Calculated properties

compound  space group  case  functional  remark  electron-phonon resistivity at 300 K [μΩ·cm]  lab value
AlCuGaZn  #67  -  DFT-r2SCAN  -  7  -
IrMgTiZn  #216  -  DFT-PBEsol  -  41  -
Al2CNSc6  #225  under uniaxial strain of +1.2% in the [111] direction  DFT-r2SCAN  -  22  -
Al4GePt  #123  -  DFT-PBEsol  -  23  -
AuMoTi  #129  -  DFT-PBEsol  -  14  -
rock-salt TiN  Fm-3m  +1.2% shear strain between [001] and [110]  DFT-r2SCAN  -  17  unstrained TiN (rock-salt, Fm-3m): resistivity 25 μΩ cm
Ti6CO2  P-31m  -  DFT-PBEsol  doubtful  110  -
TaSi2  Cmcm  -  DFT-PBEsol  -  38  TaSi2 (P6222): resistivity 46 μΩ cm
Ru2Ga3  I4/mmm  on the lattice of Ru2Al3  DFT-r2SCAN  -  22  -
BaCaZn2Ge2  P-3m1  -  DFT-PBEsol  doubtful  94  -
Ni6Si4Zr  #187  -  DFT-PBEsol  -  43  -
Al3PdSi2Zr3  #189  -  DFT-PBEsol  -  117  -
Hf2N2Nb  #160  -  DFT-r2SCAN  -  61  -
AlCa2Ga  #63  -  DFT-r2SCAN  -  35  -
SrMgCu  P4/nmm  -  DFT-PBEsol  -  15  -
CaScZn4  F-43m  on the lattice of CaYZn4  DFT-r2SCAN  -  22  -